Calculated properties

transition-state theory on r²SCAN+rVV10 predicts that the reaction B-O-H* + Ti(OMe)4 → B-O-Ti(OMe)3* + MeOH (next cycle's ligand exchange; following O-H* + BCl3 → O-BCl2* + HCl and then O-BCl2* + H2O → O-BCl(OH)* + HCl and then O-BCl(OH)* + H2O → O-B(OH)2* + HCl; the grafted B is bonded to one O of the surface) on α-cristobalite SiO2(101) with a single-silanol density of 4.9 nm⁻² (in-plane supercell area of 1.63 nm²) (remark: this method missed its lab check on barriers; the products lie above the transition state) has a log10 of the rate constant of crossing the barrier in s⁻¹ (from the adsorbed state, 100 °C) of 8.0, a log10 of the rate constant of crossing the barrier in s⁻¹ (from the adsorbed state, 200 °C) of 8.9, a log10 of the rate constant of crossing the barrier in s⁻¹ (from the adsorbed state, 300 °C) of 9.5 and a log10 of the rate constant of crossing the barrier in s⁻¹ (from the adsorbed state, 400 °C) of 10.0.
ωB97X-D3(BJ) gives the product complex of the gas-phase protolysis RhF6 + (CH3)2NNH2 → Rh(CH3N(CH3)NH)F5 + HF (quartet) a H-F distance (bond that the reaction forms) of 0.97 Å and a H-F Mayer bond order (bond that the reaction forms) of 0.85.
transition-state theory on r²SCAN+rVV10 gives the reaction Si-CH3 + CH3OH → Si-OCH3 + CH4 of one molecule with one Si-CH3 bond in hydrogenated amorphous silicon carbide (SiC:H) with 42% H (modelled as Si40C44H60) (at one 1.88 Å bond picked as typical, with the attacked Si bonded to 4 C, and the leaving C to 3 H and 1 Si at angles of 106°, 108° and 120° to the bond) (remark: not checked against measurements; the glass is a bond-switching model; may be several orders of magnitude too high; no tunnelling or back reaction) a log10 of the rate constant in s⁻¹ (once the molecule is beside the bond, 25 °C) of -17.4 and a log10 of the rate per bond in s⁻¹ (in equilibrium with the gas at 1 bar, 25 °C) of -34.5.
HSE06 on r²SCAN+rVV10 geometries gives P42/nmc-phase HfO2 whose cation sites are 12.5% Gd and whose O sites are 3.12% vacant, the vacancies compensating the dopant (on a (111) polar-phase template at +2% epitaxial strain, in its own energetically favored orientation, one Hf28Gd4O62 quasirandom configuration) (remark: the same calculation in r2SCAN+rVV10 missed its lab check; the tetragonal cell is distorted, and is tetragonal only on average) an energy relative to the polar Pca21 film of -16.3 meV per formula unit.
r²SCAN with a full core hole predicts that a random O atom in amorphous In-Ga-Zn-O (In:Ga:Zn = 4:2:3) (non-defective) (remark: such values missed their lab check; a learned potential made the glass) has an onset of the O K-edge absorption (where the cross-section reaches 0.25 Mb, with 1 eV broadening, calibrated to ZnO's measured peak, mean over the 4 sites where it's bonded to 2 In and 1 Zn) of 531.41 eV, an onset of the O K-edge absorption (where the cross-section reaches 0.25 Mb, with 1 eV broadening, calibrated to ZnO's measured peak, mean over the 3 sites where it's bonded to 2 In and 2 Zn) of 531.66 eV, an onset of the O K-edge absorption (where the cross-section reaches 0.25 Mb, with 1 eV broadening, calibrated to ZnO's measured peak, mean over the 5 sites where it's bonded to 3 In and 1 Zn) of 531.59 eV, an onset of the O K-edge absorption (where the cross-section reaches 0.25 Mb, with 1 eV broadening, calibrated to ZnO's measured peak, mean over the 7 sites where it's bonded to 1 In and 2 Ga) of 532.39 eV, an onset of the O K-edge absorption (where the cross-section reaches 0.25 Mb, with 1 eV broadening, calibrated to ZnO's measured peak, mean over the 9 sites where it's bonded to 1 In, 1 Ga and 1 Zn) of 531.79 eV and a centroid of the O K-edge absorption (over 528 to 548 eV, with 1 eV broadening, calibrated to ZnO's measured peak, mean over 48 sites) of 538.53 eV.
HSE06-D3(BJ)//r²SCAN+rVV10 with a ωB97M-V cluster correction gives the etch step (*Si)SiF3 + F(g) → *Si• + SiF4(g) (F• breaking the last Si-Si back bond) on Si(111), with one H on each top Si atom (1.15 nm² cell) (remark: r2SCAN+rVV10 missed its lab check on barriers; its electronic state is in doubt; no saddle was found; semilocal DFT tends to lower or remove radicals' barriers) an overall barrier (largest rise from any state to a later one, desorption included) of 0.24 eV.
PBEsol ΔSCF on HSE06 geometries gives a Hf atom (bonded to 6 O at 2.01 to 2.23 Å; 2.2 Å from the defect's centre; 4.0 Å into the monoclinic HfO2 from the interface) at an O vacancy (charge 0; 2.5 Å into the monoclinic HfO2 from the interface) in a stack of m-HfO2(001)/a-SiO2 heterostructure (remark: atoms' shifts narrowly missed their lab check; one small model of the interface; the frozen core made Hf's shifts 21% too large in test molecules) a core-level Hf 4f binding-energy shift (relative to the mean line inside the monoclinic HfO2 without the defect) of -0.56 eV, an initial-state part of the Hf 4f shift (relative to the mean line inside the monoclinic HfO2 without the defect) of -0.28 eV and a final-state (screening) part of the Hf 4f shift (relative to the mean line inside the monoclinic HfO2 without the defect) of -0.28 eV.
harmonic transition-state theory on RPBE//rev-vdW-DF2 gives the reaction CH3CH(CH3)C(CH3)CH3* → CH3C(CH3)C(CH3)CH3* + H* on Al/Ru-terminated RuAl(110) a log10 of the backward rate constant in s⁻¹ (300 °C, per site at unit coverages) of 7.9.
vdW-DF2 gives CoCp2 adsorbed on bare Pd(111) (undissociated, 0.95 molecules/nm²) (remark: partly dissociated, with a bond stretched by over 18%) a shortest bond from adsorbate Co to surface Pd of 2.50 Å.
PBEsol on HSE06 geometries predicts that a Mg–Be defect pair (MgGa–BeGa) in beta-Ga2O3 in C2/m (charge -1, spin 1/2, on the Ga site with 4 O at a mean 1.84 Å and the Ga site with 6 O at a mean 2.00 Å, about C1 symmetry, nucleus: Mg with 6 O at 2.00 to 2.17 Å, part of the defect, 2.17 Å from the atom with the most spin) has a quadrupole coupling eQVzz/h of ²⁵Mg of -4.54 MHz and a net spin on the atom (in its Voronoi cell) of -0.004 electrons.
LAK on r²SCAN geometries gives an H atom (neighbours Ga at 1.51 Å (which has 3 O); nearest O at 2.56 and 2.58 Å) at an O vacancy holding one H (charge -1; as H on metal; the missing O was bonded to 1 In and 2 Ga; nearest metals Ga at 1.7 Å, Ga at 1.9 Å, In at 2.2 Å, In at 3.2 Å and Ga at 3.5 Å) in amorphous In-Ga oxide (In:Ga = 1:2) (remark: such values missed their lab check, which had only other elements; a learned potential made the glass; the structure isn't a minimum in HSE06; metals trap two of the electrons, and in HSE06 such forms are almost never as stable as charge +1) a quadrupole coupling C_Q of ²H of 0.091 MHz and a field-gradient asymmetry η of 0.04.
PBEsol gives layered hexagonal (held flat) Al0.75Sc0.25N with Si on 6.25% of the cation sites and compensating vacancies on 2.08% of the cation sites (clamped to the wurtzite phase's (0001) plane at 0% biaxial strain, one quasi-random Al32Sc12Si3N48 cell) (remark: not checked against measurements) an energy relative to the wurtzite film of 243.8 meV per formula unit.
rev-vdW-DF2 gives the reaction Al(N(CH3)2)* → Al* + N(CH3)2* on Al/Rh-terminated RhAl(110) precovered with 4.0 Cl per nm² (1.01 nm² cell) (remark: the barrier may be too high, as the path starts above the reactants' lowest state; the layer rearranges into a higher form than its reference, and a lower one may exist) a Al-N distance in the transition state (breaking bond) of 2.69 Å, a magnitude of the transition state's imaginary frequency (rigid slab) of 176 cm-1, a net Bader charge on the adsorbate in the transition state of 0.45 e and a zero-point correction to the forward barrier of -0.03 eV.
HSE06 predicts that a vacancy–In defect pair (VO–InZn) in wurtzite ZnO (μ_tot(q = +2) = 1 μB, μ_tot(q = +1) = 0 μB) (remark: one charge is never the lowest (negative U); the pair isn't bound at some charges; such values missed their lab check) has a relaxation energy (charge +2, from the geometry of charge +1) of 0.85 eV, a Huang Rhys factor (charge +2, from the geometry of charge +1) of 47, an effective phonon energy (charge +2, along the +2/+1 configuration coordinate) of 15 meV, a relaxation energy (charge +1, from the geometry of charge +2) of 0.96 eV, a Huang Rhys factor (charge +1, from the geometry of charge +2) of 43 and an effective phonon energy (charge +1, along the +2/+1 configuration coordinate) of 19 meV.
harmonic transition-state theory on rev-vdW-DF2 gives SiBrI* → SiI* + Br* on the Si-terminated Mo5Si3(110) surface (remark: this method missed its lab check on barriers) a log10 of the forward rate constant in s⁻¹ (200 °C) of 6.4, a log10 of the forward rate constant in s⁻¹ (300 °C) of 7.5, a log10 of the forward rate constant in s⁻¹ (400 °C) of 8.3 and a log10 of the backward rate constant in s⁻¹ (300 °C, per site at unit coverages) of 3.4.
ωB97M(2) with measured sublimation enthalpies predicts that the reaction Rh(MeCp)(chd)(g) + 6 NH3(g) → Rh(s) + C6H6(g) + 6 HCN(g) + 21/2 H2(g) (chd: 1,3-cyclohexadiene) (remark: the same calculation in ωB97M-V missed its lab check) has a reaction enthalpy at 298 K of 10.40 eV.